WSe2, ultrathin sheet by DFT (PBEsol) => formation energy per atom -0.48 eV/atom
SmGd3Al4O12 (Pm, no. 6) by PBE+U => formation energy per atom -3.69 eV/atom
WSTe (R3m, no. 160) by SevenNet-l3i5 (machine-learned potential) (remark: doubtful: it includes the strain energy of another functional's geometry) => formation energy per atom -0.36 eV/atom
SrAg2As2 (P4/nmm) by DFT (PBEsol) => formation energy per atom -0.46 eV/atom
RbFeBr4 (P4/mmm) by DFT (PBEsol) => formation energy per atom -0.93 eV/atom
Ag2TaNbO6 (R3, no. 146) by DFT (PBEsol) => formation energy per atom -1.99 eV/atom
BVSi2 (R3m) by DFT (PBE) => formation energy per atom 0.13 eV/atom
Mg3ZnO4 (P4/mmm, no. 123) by r2SCAN+rVV10 => formation energy per atom -2.67 eV/atom
Ca3AsPO8 (R3m, no. 160) by DFT (PBE) (remark: doubtful: it includes the strain energy of another functional's geometry) => formation energy per atom -2.46 eV/atom
CdZn4S5 (R3m, no. 160) by DFT (PBEsol) => formation energy per atom -0.76 eV/atom
CuSn3O4 (P4mm, no. 99) by PBE+D3(BJ) (remark: not the ground state) => formation energy per atom -1.09 eV/atom
In2Ga3P5 (R3m, no. 160) by DFT (PBE) => formation energy per atom -0.31 eV/atom
MgSnO2 (Pmm2, no. 25) by rev-vdW-DF2 => formation energy per atom -1.94 eV/atom
WGeO4 (Pmn21) by DFT (PBE) => formation energy per atom -1.71 eV/atom
Hf4Se5Te3 (Cm, no. 8), Cm order with 50% unlike pairs by PBE+D3(BJ) => formation energy per atom -1.13 eV/atom
In2Hf2O7 (C2/m, no. 12) by MACE-MPA-0+D3(BJ) (machine-learned potential) => formation energy per atom -2.70 eV/atom